We ran vdW-DF-cx on TbAl2Ge2 in P-3m1 and found that its formation energy per atom is -0.47 eV/atom.
When Cs3P7 in P41 is calculated with r²SCAN, the formation energy per atom is -0.56 eV/atom.